Simulation summary

O2 on Ni/Si-terminated NiSi(111) was studied in optB88-vdW//rev-vdW-DF2 (remark: the same calculation in rev-vdW-DF2 missed its lab check on binding energies), where its adsorption free energy in the harmonic approximation at 200 °C and 10 Pa equals -2.05 eV, its adsorption free energy in the harmonic approximation at 300 °C and 10 Pa equals -1.80 eV and its adsorption free energy in the harmonic approximation at 400 °C and 10 Pa equals -1.56 eV.

Within r²SCAN+rVV10//rev-vdW-DF2, CH3CH2NHCH3* on Ir(111) (remark: the same calculation in rev-vdW-DF2 missed its lab check on binding energies) is found to have an adsorption free energy in the harmonic approximation at 200 °C and 10 Pa of -0.46 eV, an adsorption free energy in the harmonic approximation at 300 °C and 10 Pa of -0.19 eV and an adsorption free energy in the harmonic approximation at 400 °C and 10 Pa of 0.08 eV.

CH3CHNCH3 adsorbed on Si-terminated MnP-type RhSi(011) (axes b < a < c) was studied in r²SCAN+rVV10//rev-vdW-DF2 (remark: the same calculation in rev-vdW-DF2 missed its lab check on binding energies), where its adsorption free energy in the harmonic approximation at 200 °C and 10 Pa equals -0.46 eV, its adsorption free energy in the harmonic approximation at 300 °C and 10 Pa equals -0.20 eV and its adsorption free energy in the harmonic approximation at 400 °C and 10 Pa equals 0.05 eV.

SiO on Al/Co-terminated CoAl(110) was studied in r²SCAN+rVV10//rev-vdW-DF2 (remark: the same calculation in rev-vdW-DF2 missed its lab check on binding energies; the slab's lower magnetic state isn't used), where its adsorption free energy in the harmonic approximation at 200 °C and 10 Pa equals -2.00 eV, its adsorption free energy in the harmonic approximation at 300 °C and 10 Pa equals -1.75 eV and its adsorption free energy in the harmonic approximation at 400 °C and 10 Pa equals -1.51 eV.

Al(CH2CHCH2)(CH3)2 on Al/Ir-terminated IrAl(110) was studied in r²SCAN+rVV10//rev-vdW-DF2 (remark: the same calculation in rev-vdW-DF2 missed its lab check on binding energies; some starts fell apart, so it may be short-lived), where its adsorption free energy in the harmonic approximation at 200 °C and 10 Pa equals -1.66 eV, its adsorption free energy in the harmonic approximation at 300 °C and 10 Pa equals -1.34 eV and its adsorption free energy in the harmonic approximation at 400 °C and 10 Pa equals -1.02 eV.

BH3* on Mo(321) was studied in rev-vdW-DF2 (remark: this method missed its lab check on binding energies), where its adsorption free energy in the harmonic approximation at 200 °C and 10 Pa equals -1.74 eV, its adsorption free energy in the harmonic approximation at 300 °C and 10 Pa equals -1.50 eV and its adsorption free energy in the harmonic approximation at 400 °C and 10 Pa equals -1.26 eV.

Within r²SCAN+rVV10//rev-vdW-DF2, Al(C2H5)2Cl on Al/Ni-terminated NiAl(110) (remark: the same calculation in rev-vdW-DF2 missed its lab check on binding energies) is found to have an adsorption free energy in the harmonic approximation at 200 °C and 10 Pa of -0.12 eV, an adsorption free energy in the harmonic approximation at 300 °C and 10 Pa of 0.15 eV and an adsorption free energy in the harmonic approximation at 400 °C and 10 Pa of 0.42 eV.

Within rev-vdW-DF2, CH3NC(CH3)NCH2 on the Sc/Si-terminated ScSi(010) surface (c < a < b setting) (remark: this method missed its lab check on binding energies; the program warned about an electronic state) is found to have an adsorption free energy in the harmonic approximation at 200 °C and 10 Pa of -1.88 eV, an adsorption free energy in the harmonic approximation at 300 °C and 10 Pa of -1.59 eV and an adsorption free energy in the harmonic approximation at 400 °C and 10 Pa of -1.29 eV.

Within RPBE//rev-vdW-DF2, C2H2 on the Si-terminated C49-TiSi2(021) surface (a < c < b) (remark: the same calculation in rev-vdW-DF2 missed its lab check on binding energies) is found to have an adsorption free energy in the harmonic approximation at 200 °C and 10 Pa of -0.47 eV, an adsorption free energy in the harmonic approximation at 300 °C and 10 Pa of -0.20 eV and an adsorption free energy in the harmonic approximation at 400 °C and 10 Pa of 0.06 eV.

Within optB88-vdW//rev-vdW-DF2, HCl on the Si-terminated (10-12) surface of TaSi2 (remark: the same calculation in rev-vdW-DF2 missed its lab check on binding energies) is found to have an adsorption free energy in the harmonic approximation at 200 °C and 10 Pa of 0.68 eV, an adsorption free energy in the harmonic approximation at 300 °C and 10 Pa of 0.87 eV and an adsorption free energy in the harmonic approximation at 400 °C and 10 Pa of 1.06 eV.

AlF3 on the Al-terminated (110) surface of Al3Ta was studied in rev-vdW-DF2 (remark: this method missed its lab check on binding energies), where its adsorption free energy in the harmonic approximation at 200 °C and 10 Pa equals -1.12 eV, its adsorption free energy in the harmonic approximation at 300 °C and 10 Pa equals -0.86 eV and its adsorption free energy in the harmonic approximation at 400 °C and 10 Pa equals -0.61 eV.

Within r²SCAN+rVV10//rev-vdW-DF2, cyclic CH(CH2CH3)CH2CH2CH2CH2 adsorbed on the Co(0001) surface (remark: the same calculation in rev-vdW-DF2 missed its lab check on binding energies) is found to have an adsorption free energy in the harmonic approximation at 200 °C and 10 Pa of 0.36 eV, an adsorption free energy in the harmonic approximation at 300 °C and 10 Pa of 0.62 eV and an adsorption free energy in the harmonic approximation at 400 °C and 10 Pa of 0.87 eV.

Within r²SCAN+rVV10//rev-vdW-DF2, CH2C(OH)CHCO* on Ru(0001) (remark: the same calculation in rev-vdW-DF2 missed its lab check on binding energies) is found to have an adsorption free energy in the harmonic approximation at 200 °C and 10 Pa of -2.47 eV, an adsorption free energy in the harmonic approximation at 300 °C and 10 Pa of -2.15 eV and an adsorption free energy in the harmonic approximation at 400 °C and 10 Pa of -1.83 eV.

Within rev-vdW-DF2, I2 adsorbate on the silicon-terminated (112) face of tetragonal-phase WSi2 (remark: this method missed its lab check on binding energies; some starts fell apart, so it may be short-lived) is found to have an adsorption free energy in the harmonic approximation at 200 °C and 10 Pa of -0.09 eV, an adsorption free energy in the harmonic approximation at 300 °C and 10 Pa of 0.14 eV and an adsorption free energy in the harmonic approximation at 400 °C and 10 Pa of 0.37 eV.

Within optB88-vdW//rev-vdW-DF2, MoOCl4 adsorbed on Mo/N-terminated β-Mo2N(001) (remark: the same calculation in rev-vdW-DF2 missed its lab check on binding energies; some starts fell apart, so it may be short-lived) is found to have an adsorption free energy in the harmonic approximation at 200 °C and 10 Pa of -4.84 eV, an adsorption free energy in the harmonic approximation at 300 °C and 10 Pa of -4.55 eV and an adsorption free energy in the harmonic approximation at 400 °C and 10 Pa of -4.26 eV.

Within RPBE//rev-vdW-DF2, CH3CCH* on Ni(111) (remark: the same calculation in rev-vdW-DF2 missed its lab check on binding energies) is found to have an adsorption free energy in the harmonic approximation at 200 °C and 10 Pa of -0.40 eV, an adsorption free energy in the harmonic approximation at 300 °C and 10 Pa of -0.13 eV and an adsorption free energy in the harmonic approximation at 400 °C and 10 Pa of 0.12 eV.